wurtzite gallium mononitride, In_Ga–Mn_Ga pair, charge -1, spin 5/2, about Cs symmetry, nucleus: Ga with 4 N at 1.90 to 1.96 Å, 3.18 Å from the atom with the most spin, mean of 2 alike | DD-PBE0 on HSE06 geometries | ⁶⁹Ga nuclear quadrupole coupling eQV_zz/h: -13.0 MHz | site spin magnetisation (Voronoi-cell integration): 0.011 electrons